Compound, Symmetry, Case, Method, Result
CaCN2, R-3m, uniaxial strain ε = +2.4% along [11-20], GGA-PBE, lowest optical phonon frequency at Γ (imaginary shown as negative) 224.4 cm-1; average high-frequency dielectric constant 3.322; direction-averaged n(0) 1.823
Sn2ZrTiO6, R3m, -, SevenNet-l3i5 (machine-learned potential), lowest optical phonon frequency at Γ (imaginary shown as negative) 54.73 cm-1
PbSnSSe, Pmm2, -1.5% biaxial strain in the (001) plane, DFT-LDA, lowest optical phonon frequency at Γ (imaginary shown as negative) 47.96 cm-1
ReO3-type WO3, -, +1.5% equibiaxial strain in (001), GGA-PBE, lowest optical phonon frequency at Γ (imaginary shown as negative) -367.0 cm-1
Y-Pt-Bi compound YPtBi, F-43m, uniaxial strain ε = -0.8% along [001], GGA-PBEsol, lowest optical phonon frequency at Γ (imaginary shown as negative) 116.7 cm-1
zinc aluminum selenide (ZnAl2Se4), I-4, "-3% uniaxial deformation along [001], cell otherwise fixed", PET-OMat-S (machine-learned potential), lowest optical phonon frequency at Γ (imaginary shown as negative) 79.97 cm-1
ordered Sn0.25Si0.75, P-3m1, -, GGA-PBEsol, lowest optical phonon frequency at Γ (imaginary shown as negative) 44.65 cm-1
Na4AgAlSn2, C2/m, -, PET-OMAD-S (machine-learned potential), lowest optical phonon frequency at Γ (imaginary shown as negative) 50.31 cm-1
BN, -, "sheet, +0.8% biaxial strain in its plane", Tersoff (force field), lowest optical phonon frequency at Γ (imaginary shown as negative) 887.6 cm-1
ZrTi2CrC4, C2/m, -, PET-OMat-S (machine-learned potential), lowest optical phonon frequency at Γ (imaginary shown as negative) 108.8 cm-1
cadmium telluride (CdTe), P6222, -, GGA-PBEsol, lowest optical phonon frequency at Γ (imaginary shown as negative) 16.11 cm-1
InGaPSb, R3m, +1.5% equibiaxial strain in (0001), MACE-MPA-0 (machine-learned potential), lowest optical phonon frequency at Γ (imaginary shown as negative) 48.20 cm-1
cesium potassium telluride (CsKTe), F-43m, -, GGA-PBEsol, lowest optical phonon frequency at Γ (imaginary shown as negative) 77.89 cm-1; average high-frequency dielectric constant 3.613
ordered Al0.25Ga0.75P, P-43m, +1.5% equibiaxial strain in (001), GFN1-xTB (tight binding), lowest optical phonon frequency at Γ (imaginary shown as negative) 91.25 cm-1
WSSe, R3m, -0.75% biaxial strain in the (0001) plane, SevenNet-l3i5+D3(BJ) (machine-learned potential), lowest optical phonon frequency at Γ (imaginary shown as negative) 164.9 cm-1
Mg2SiGeO6, R3, "+1.5% biaxial strain in the (0001) plane, other dimensions held", DFT-LDA, lowest optical phonon frequency at Γ (imaginary shown as negative) 241.9 cm-1; average high-frequency dielectric constant 3.406; direction-averaged n(0) 1.846; ne − no -0.088
barium strontium titanium oxide (BaSr2Ti3O9), P-3m1, -, GGA-PBEsol, lowest optical phonon frequency at Γ (imaginary shown as negative) -113.7 cm-1
HfTiSe4, P-4m2, -, MACE-MPA-0 (machine-learned potential), lowest optical phonon frequency at Γ (imaginary shown as negative) -53.53 cm-1
chalcopyrite CuGaSe2, -, -1.5% equibiaxial strain in (001), GGA-PBE, lowest optical phonon frequency at Γ (imaginary shown as negative) 62.45 cm-1
Rh-Sn compound RhSn, P63/mmc, -, GGA-PBEsol, lowest optical phonon frequency at Γ (imaginary shown as negative) 138.1 cm-1
calcium aluminum silicide (CaAl2Si2), P-3m1, -, r2SCAN meta-GGA, lowest optical phonon frequency at Γ (imaginary shown as negative) 127.6 cm-1
ZrTiO4, I-4m2, -, GGA-PBEsol, lowest optical phonon frequency at Γ (imaginary shown as negative) -134.9 cm-1; average high-frequency dielectric constant 5.604
ordered Sn0.5Ge0.5Te2, Cmc21, -, DFT-LDA, lowest optical phonon frequency at Γ (imaginary shown as negative) 21.72 cm-1
Zr2Ga6C, Fm-3m, -, PET-OMat-S (machine-learned potential), lowest optical phonon frequency at Γ (imaginary shown as negative) -211.9 cm-1
Cr6AlSiC4, P-6m2, -, PET-OMat-S (machine-learned potential), lowest optical phonon frequency at Γ (imaginary shown as negative) 69.91 cm-1
Y-Sc compound YSc, P-6m2, -2.4% equibiaxial strain in (0001), GGA-PBE, lowest optical phonon frequency at Γ (imaginary shown as negative) 104.9 cm-1
tantalum boride (TaB2), P6/mmm, using the VB2 cell parameters, PET-OMAD-S (machine-learned potential), lowest optical phonon frequency at Γ (imaginary shown as negative) 540.0 cm-1
CdHgTe2, P3m1, "+1.5% biaxial strain in the (0001) plane, other dimensions held", GGA-PBEsol, lowest optical phonon frequency at Γ (imaginary shown as negative) 22.54 cm-1
Al-Cu compound AlCu, Pmmn, +2.4% equibiaxial strain in (010), GGA-PBE, lowest optical phonon frequency at Γ (imaginary shown as negative) 120.0 cm-1
C2Si, P3m1, -, Tersoff (force field), lowest optical phonon frequency at Γ (imaginary shown as negative) 280.4 cm-1
CsCl-type CoSi, -, +3.6% equibiaxial strain in (111), GGA-PBE, lowest optical phonon frequency at Γ (imaginary shown as negative) 180.4 cm-1
ordered InP0.5Sb0.5, P3m1, "+1.5% uniaxial deformation along [0001], cell otherwise fixed", SevenNet-l3i5 (machine-learned potential), lowest optical phonon frequency at Γ (imaginary shown as negative) 48.60 cm-1